DFT results

Calculations on a SnAuNiSb(11-20) slab [P3m1] (t_film = 6.2 Å) with HSE06 hybrid DFT yield a calculated bandgap energy of 0.0 eV.
Experimentally, bulk Zr3Au (Pm-3n) has a band gap of 0 eV (a metal, no gap). Calculations on the (110) surface of Zr3Au [P4/mmm] (9.0 Å film) with HSE06 hybrid DFT yield a calculated bandgap energy of 0.0 eV.